DFT results

AMSET without the carriers' screening of phonons (r²SCAN's bands fitted to HSE06's, with spin-orbit coupling) run on wurtzite ZnTe in P63mc, temperature: 600, bands: hse06, carriers: holes, doping: 19 finished: μh (AMSET, 600 K) = 32 cm² V⁻¹ s⁻¹, AMSET-calculated p-type mobility at 600 K along the axis with the second-highest mobility = 36 cm² V⁻¹ s⁻¹, POP share of the total hole scattering rate at 600 K (pure crystal) = 96 %, Fröhlich scattering rate for holes in the pristine material at 600 K = 91.8 per ps, μp from AMSET at 600 K and 10¹⁹ holes/cm³ = 25 cm² V⁻¹ s⁻¹, σ (p = 10¹⁹ cm⁻³, 600 K, AMSET) = 41 S/cm
hybrid DFT (HSE06) run on GaGeO₃ in P3̄1m finished: calculated smallest direct band-gap energy Eg,dir = 4.03 eV